DFT results

Cs₆Rb₂AuTl₆In₅ in R-3c, temperature: 300 by Boltzmann equation in r²SCAN+rVV10 => mean relative phonon linewidth at 300 K (BTE, r2SCAN) 9.92 %
K₄ZnBi₂ in R-3m by HSE06+D3 => total magnetic moment per atom 0.00 Bohr magnetons per atom